1T-platinum disulphide (+2% (10-10) biaxial strain) was studied in GLLB-SC, where its hole effective mass m_h* harmonically averaged over directions equals 0.584 mₑ.
Sc2MoS [R-3m] was studied in GGA-PBEsol, where its ΔH_f equals -0.67 eV atom⁻¹.